Calculated properties

Crystal	Method	Remark	Segregation energy from its most stable site in bulk Mo (negative if bound) [eV]
C diffusion along the bcc Mo Σ5[001](310) STGB	PBEsol	the same calculation in r2SCAN missed its lab check	-2.35